r²SCAN predicts that orthorhombic ordered Na0.5Li0.5BaAs (Ibam, #72) has a net moment of 0.00 μB/atom.
r²SCAN gives triclinic Y4Hf3O12 (P-1, #2) a net moment of 0.00 μB/atom.
r²SCAN gives monoclinic Sr2FeOsO6 (P21/c, #14) a net moment of 0.00 μB/atom.
r²SCAN gives monoclinic NaHF(BF4) (Pc, #7) a net moment of 0.00 μB/atom.